Computed values

Crystal  Space group  Case  Theory  Remark  Result
Ag2Te3Mo3O16  C2  Te_i (q = 0) defect, 24-atom supercell, elemental reference states  r2SCAN  doubtful  E_form 3.95 eV
W8Ta2Ti  C2/m  -  MACE-MPA-0 (machine-learned potential)  without LO-TO splitting  top zone-centre optical mode 277 1/cm
Al4Y5La (101)  P4/mmm  slab thickness = 10.5 Å  HSE12  -  calculated band-gap energy 0.00 eV
InAu2Ca  P6_3/mmc  Sn_In defect, 1/8 substitution  BEEF-vdW  -  D(E) averaged from about 0.4 eV below to about 0.4 eV above EF 0.427 states/eV per atom
Hf3WY3N8  R-3m  -  PBEsol  -  calculated band-gap energy 0.00 eV
ReW3SSe7  P1  Sc_W defect (next to 2 S and 4 Se), 1/6 substitution  r²SCAN+D3(BJ)  -  a-axis lattice constant 3.363 angstrom; b lattice parameter 5.771 angstrom; c lattice constant 13.04 angstrom; average distance from the dopant site to its 6 nearest neighbors 2.570 angstrom; lattice volume change on a per-atom basis 1.121 %
ScMg4Se5  I4/mmm  -  PBEsol  without LO-TO splitting  top zone-centre optical mode 236 1/cm
ZrTeS4  C2/m  2D sheet, 2 monolayers  HSE06+D3  -  average nearest-neighbor distance ⟨dNN⟩ 2.577 angstrom; thickness excluding van der Waals radii 8.957 angstrom; mean spacing of neighbouring layers 6.032 angstrom
Ni4La2P3 (100)  I-4m2  slab thickness = 7.9 Å  r²SCAN+rVV10  -  D(E) averaged from about 0.2 eV below to about 0.2 eV above EF 0.629 states/eV per atom
Th2S2SeH2  R-3m  -  r²SCAN+D3(BJ)  -  average electron effective mass 0.76 mₑ
ordered NiGe0.5Si0.5  P2_1/m  -  r2SCAN  -  a-axis lattice constant 5.233 angstrom; b lattice parameter 3.366 angstrom; c lattice constant 5.723 angstrom; ρ_calc 7.186 g/cm³; average nearest-neighbor distance ⟨dNN⟩ 2.292 angstrom; β (conventional cell) 90.05 deg
Ir3Ba2O8  C2/m  Ir_i (q = 0) defect, 26-atom supercell, elemental reference states  PBEsol  -  E_form 4.04 eV
2H-MoS2  -  -  B3LYP  -  calculated largest gap near EF 1.852 eV; calculated HOMO-LUMO energy gap ΔEHL 1.852 eV
Ga2Nb3C (001)  P4_132  slab thickness = 5.3 Å  WC  -  work function φ 3.79 eV
TlSe-type In0.5Ga0.5Se  I4/mcm  -  LDA  -  ΔEf -0.51 eV atom⁻¹
AlTi3C  R-3m  Bi_Ti defect, 1/21 substitution  PBEsol  -  D(E) averaged from about 0.4 eV below to about 0.4 eV above EF 0.771 states/eV per atom
ordered Mo2.5W0.5Si  P-4m2  -  PET-OMat-S (machine-learned potential)  -  ΔEf -0.28 eV atom⁻¹
ZnPdRhFe (110)  F-43m  slab thickness = 4.2 Å  PBEsol  -  work function φ 4.81 eV
Al2BAs3  Imm2  (010) surface, 5.7 Å film  GW (G0W0@r²SCAN)  -  calculated band-gap energy 1.12 eV
Mo4W5 (100)  I4/mmm  slab thickness = 14.1 Å  HSEsol  -  work function φ 4.05 eV
ordered Rb0.5Li0.5Cl (100)  Cmcm  slab thickness = 6.1 Å  r2SCAN  -  surface energy γ 0.29 J m-2
Cu3Au-type Cu3Pt  -  Sc_Cu defect, 1/24 substitution  optB86b-vdW  -  D(E) averaged from about 0.4 eV below to about 0.4 eV above EF 0.355 states/eV per atom
Ga6Ti10C  P-31m  -  r²SCAN+SOC  -  ΔEf -0.60 eV atom⁻¹
PtHf6P2 (10-10)  P-62m  slab thickness = 6.3 Å  MS-B86bl  doubtful: it includes the strain energy of another functional's geometry  surface energy γ 1.74 J m-2
Sc5Sb4Se  Immm  Sb_Sc (q = 0) defect (site 2 of 3), 30 atoms per supercell  HSE06  -  D(E) averaged from about 0.4 eV below to about 0.4 eV above EF 0.219 states/eV per atom
SnPtMg2 (0001)  P6_3/mmc  slab thickness = 8.4 Å  LDA  doubtful  D(E) averaged from about 0.2 eV below to about 0.2 eV above EF 0.376 states/eV per atom
Sn2NbSe2S4  C2/m  -  r²SCAN+D3(BJ)-ATM  -  mean atomic volume 23.7 Å³ per atom
RhCoLa2O6 (11-20)  R-3  slab thickness = 5.6 Å  r2SCAN  -  conduction band minimum below the vacuum level 4.59 eV
In5RhYb  P4/mmm  V_Rh (q = 0) defect, 28-atom supercell, elemental reference states  r²SCAN+SOC  doubtful: it includes the strain energy of another functional's geometry  E_form 1.87 eV
Al5Ni2La  Immm  Cu_Ni defect, 1/8 substitution  r2SCAN  -  substitutional energy 0.81 eV
Al4GaInAs6  Cm  -  PET-OMAD-S (machine-learned potential)  -  mean atomic volume 23.7 Å³ per atom
Bi2PdSrO6  R3  Si_Bi defect (site 2 of 2), 1/8 substitution  r2SCAN  -  average distance from the dopant site to its 6 nearest neighbors 1.853 angstrom; lattice volume change on a per-atom basis -6.073 %